Ga-Zn-O in the amorphous phase (Ga:Zn at. ratio 5:1), Ga atom (bonded to 4 O; 2.49 Å from the defect) at interstitial H (charge +1; as a hydroxyl; nearest metals Ga at 2.4 Å, Ga at 2.5 Å, Ga at 2.9 Å, Ga at 3.1 Å and Zn at 3.3 Å)
functional: HSE06 on r2SCAN geometries
remark: such values missed their lab check; a learned potential made the glass
⁷¹Ga NMR quadrupolar coupling parameter C_Q: -21.6 MHz